DFT results

ordered In0.5Ga0.5S in P63mc, hexagonal, atomically thin sheet, 3-layer
functional: r²SCAN+D3(BJ)
hole mass (harmonic mean over directions): 4.556 m_e